According to PBEsol, Al2SiSe (space group I-42d) has an electron effective mass of 0.35 m_0.